## a-ZrO2/a-Al2O3 stack, Zr atom (bonded to 7 O at 1.99 to 2.35 Å; 2.0 Å from the defect's centre; 2.4 Å into the amorphous ZrO2 from the interface) at an O vacancy (charge +2; 4.2 Å into the amorphous ZrO2 from the interface) in a stack
HSE06 results
remark: one small model of the interface; includes a wider rearrangement of the stack; atoms move off their sites
IAO-derived net atomic charge q(Zr) in the ground state: 1.63 e